First-principles data

Y2GaTe (Cmcm) by r²SCAN -> incompressibility 66 GPa
tetragonal Li4HgBi3 (#123) by r²SCAN+rVV10 -> incompressibility 37 GPa